Calculated properties

When the neutral point defect Va_N (4-fold site) in ScV4N5 (P4/mmm) (30-atom cell) is calculated with r2SCAN, the density of states within about 0.4 eV of the Fermi level is 0.379 states/eV per atom, the spin polarisation near the Fermi level is -14.64 %, the net spin moment of the cell is 1.161 μB and the largest spin moment on one atom is 0.341 μB.
We ran HSE06@PBE on PbFCl-type barium hydride chloride(1 0 0) (8.7 Å film) and found that its computed band gap is 4.62 eV.
We ran PBE on Ta2SiS2 (R-3m) and found that its computed band gap is 0.00 eV.
When a neutral Ta vacancy (site 3 of 4) in Ta5NbN6 (P-6) (36-atom cell) is calculated with PBEsol, the mean outward shift of the defect site's first shell of neighbours is 0.062 Å and the largest shift of a host atom is 0.103 Å.
When a (001) film of RbBH4 (about 10 Å thick (on the ordered crystal's own axes)) is calculated with HSE06, the electron affinity is 0.71 eV.
We ran MACE-MPA-0 (machine-learned potential) on Ti2PtZn(1 1 0) (P4mm) (6.8 Å film) and found that its surface energy is 1.42 J/m².
When the (100) surface of NaMnP (P4/nmm) (7.5 Å film) is calculated with PET-OMat-S (machine-learned potential), the surface energy is 0.94 J/m².
When CoNi3(1 0 0) (I4/mmm) (3.5 Å film) is calculated with PBEsol, the computed band gap is 0.00 eV.
We ran LDA on AlBN2 (Pmc21) (remark: doubtful: it includes the strain energy of another functional's geometry) and found that its energy of mixing from AlN and BN in the P63mc structure is 243.7 meV/atom.
When spinel zinc indate (Fd-3m) is calculated with r2SCAN+D4, the formation energy is -1.80 eV per atom.
When a (0001) film of Ru (about 9 Å thick) is calculated with PBEsol+SOC, the density of states within about 0.2 eV of the Fermi level is 1.269 states/eV per atom.
We ran PBE on the (0001) surface of hcp Tc (P63/mmc) (8.8 Å film) and found that its density of states within about 0.2 eV of the Fermi level is 0.726 states/eV per atom.